compound; space group; system; method; N(E) within ~0.2 eV of E_F [states/eV per atom]
(100) tetragonal Ag2Al surface; No. 129; 5.7 Å thin film; MS-PBEl; 0.314